{"formula": "monoclinic HfO₂", "sg": "P2₁/c", "case": "C-for-O substitution (C_O), charge +1, spin 1/2, on the O site with 3 Hf at a mean 2.08 Å, about C1 symmetry, nucleus: O with 4 Hf at 2.12 to 2.24 Å, 2.68 Å from the atom with the most spin", "xc": "HSE06 hybrid DFT", "principal component of A(¹⁷O) with the smallest absolute value [MHz]": -3.64, "intermediate-magnitude principal value of the ¹⁷O hyperfine tensor [MHz]": -3.79, "¹⁷O principal hyperfine coupling constant (largest in magnitude) [MHz]": -9.78, "core-polarisation term of the isotropic ¹⁷O HFCC [MHz]": 1.35}
{"formula": "alpha-quartz O₂Si", "sg": "P3₂21", "case": "Ge-for-Si substitution (Ge_Si), charge -1, spin 1/2, about C1 symmetry, nucleus: O with 1 Si at 1.58 Å and 1 Ge at 1.81 Å, 1.81 Å from the atom with the most spin", "xc": "HSE06 hybrid DFT", "remark": "a lower, rearranged state exists", "principal component of A(¹⁷O) with the smallest absolute value [MHz]": -56.1, "intermediate-magnitude principal value of the ¹⁷O hyperfine tensor [MHz]": -56.1, "¹⁷O principal hyperfine coupling constant (largest in magnitude) [MHz]": -66.0, "core-polarisation term of the isotropic ¹⁷O HFCC [MHz]": 1.16}